Calculated properties

TeOBr2I2 (space group No. 12) was studied in r²SCAN (remark: doubtful: it includes the strain energy of another functional's geometry), where its energy of formation equals -0.33 eV per atom. Co5Al4Ge (space group No. 123) (uniaxial strain ε = +0.5% along [001]) was studied in MACE-MPA-0 (machine-learned potential), where its energy relative to the unstrained cell equals 0.186 meV/atom and its uniaxial stress, positive in tension equals 1.004 GPa. Within N12, SrAuSb (space group P63/mmc) is found to have a lowest optical phonon at the zone centre (negative if imaginary) of 15.54 cm⁻¹. Within PET-MAD-S 1.6 (machine-learned potential), GaAl2BN4 (space group No. 82) is found to have a volume of 9.3 Å³ per atom. Ca2In3GaTe8 (space group Pm) (+3.6% biaxial strain in the (010) plane) was studied in GGA-PBEsol, where its energy relative to the unstrained cell equals 15.76 meV/atom and its mean in-plane stress, positive in tension equals 2.026 GPa. Si3C (space group No. 115) (under biaxial strain of +1.6% in the (001) plane) was studied in PET-OMat-S (machine-learned potential), where its volume equals 15.2 Å³ per atom. Within GGA-PBEsol, Nb3RuMo4 (space group No. 123) is found to have a bulk modulus of 245 GPa. β-NaN3 was studied in GGA-PBEsol, where its volume equals 14.7 Å³ per atom.